DFT results

formula & system & functional & remark & result \\
\hline
bare C54-TiSi2(001) & surface Ti atom (bonded to H and 7 Si, and to Si of the adsorbate; level with the adsorbate-free surface's top heavy atom) beside intact adsorbed SiH2(NHtBu)2, coverage 0.64 per nm² & PBEsol ΔSCF on r²SCAN+rVV10 geometries & its lab check passed, but had no case like this; the thin slab distorts; the surface is metastable, as it has a lower form; its calibration, in a metal, may not carry over; at best metastable, as a reacted form is lower & Ti 2p3/2 binding energy (referenced to the Fermi level, calibrated to one measured line) 453.81 eV \\
hydroxylated anatase TiO$_2$(001) at a terminal OH coverage of 4.7 nm⁻² & surface Ti atom (bonded to 5 O, and to N of the adsorbate; 1.6 Å below the adsorbate-free surface's top heavy atom) beside intact adsorbed trisilylamine, adsorbed at a surface density of 0.78 × 10¹⁴ per cm² & r²SCAN ΔSCF on r²SCAN+rVV10 geometries & its lab check passed, but had no case like this; the real surface's full reconstruction is left out; its calibration, in a metal, may not carry over; less sure for a transition metal in a compound & Ti 2p3/2 core-level binding energy (CLBE, from the surface's pre-adsorption vacuum level, aligned to one measured peak) 463.40 eV \\